wolfram in Im-3m, cubic (under [210] uniaxial tensile stress) was studied in r²SCAN, where its minimum W–W distance at maximum stress among atoms that are neighbors in the unstrained crystal equals 2.69 angstrom and its longest W–W bond length at peak stress (bonds as defined in the unstrained crystal) equals 3.49 angstrom.